First-principles data

[HSE06] CuNiAl12 (space group R-3): calculated band gap = 0.00 eV
[r2SCAN] HgZn3S4 (space group P3m1): calculated band gap = 1.27 eV
[BLYP] La3RuIn (space group P63/mmc), (10-10) surface, 6.5 Å film: calculated band gap = 0.00 eV
[r2SCAN] WMoVSe6 (space group Cm), sheet, 2 layers (remark: doubtful: the gap is so narrow that the bands may be crossed or inverted): calculated band gap = 0.07 eV